Formula  Space group  System  Functional  Remark  Result
CS₁₄  R3̄m  -  rVV10  -  computed band gap E_g 2.39 eV
intermetallic MgAu₅Zn₂  I4/mmm  cell parameters taken from MgAu₅Ag₂  HSE  -  computed band gap E_g 0.00 eV
Fe₂GaSi (iron gallium silicide)  P4/mmm  -  PBEsol+DMFT  -  largest persistent d-electron local moment in the paramagnet 0.238 Bohr magnetons; max. instantaneous d moment 1.631 Bohr magnetons; quasiparticle mass renormalization 1.395
Sr3BiO6  R-3  -1% uniaxial strain along [0001]  LDA  -  E_strain 0.488 meV per atom; longitudinal stress in uniaxial tension (+) or compression (−) -0.812 GPa
C₁₈H₄F₄N₄O₄  P1̄  -  r²SCAN+D4  -  computed minimum direct energy gap 2.041 eV
Pb4SnSe3Te2  R-3m  -  GGA-PBEsol  -  computed band gap E_g 0.16 eV
potassium uranate (K₂UO₄)  Cmmm  -  r²SCAN  without LO-TO splitting  highest phonon wavenumber at q = 0 (without LO–TO splitting) 692 cm^-1
intermetallic MgPt₄Zn₃  I4/mmm  (100) in-plane biaxial strain of -2.4%  r²SCAN  -  density of states within about 0.2 eV of the Fermi energy 0.198 states/eV per atom; E_strain 13.62 meV per atom; avg. in-plane stress (+ = tension) -6.589 GPa
Rb₃VTe₄ (rubidium vanadium telluride)  I4̄3m  -  r²SCAN  -  enthalpy of formation -0.90 eV atom⁻¹
intermetallic Au₄Pb  I4/mmm  -  r²SCAN+rVV10  doubtful: it includes the strain energy of another functional's geometry  enthalpy of formation 0.24 eV atom⁻¹
intermetallic VIr₄Fe₃  I4/mmm  -  r²SCAN  not the ground state; doubtful  enthalpy of formation -0.23 eV atom⁻¹
BaRu₂SiP  I4mm  -  HSE  -  density of states within about 0.2 eV of the Fermi energy 0.304 states/eV per atom
Mn₂MoN (manganese molybdenum nitride)  R3m  (112̄0) in-plane biaxial strain of +2%  r²SCAN  -  net spin moment 1.15 Bohr magnetons per atom
Na6Fe2O5  Cm  -  HSE  -  computed minimum direct energy gap 2.696 eV; largest on-site spin moment 3.551 Bohr magnetons
Sr₂HfNiO₆ (strontium hafnium nickel oxide)  P4/mmm  (110) in-plane biaxial strain of -1.5%  r²SCAN  -  net spin moment 0.00 Bohr magnetons per atom
Ba₄CuAgSc₂O₈  I4/mmm  -  BLYP  doubtful: it includes the strain energy of another functional's geometry  enthalpy of formation -2.12 eV atom⁻¹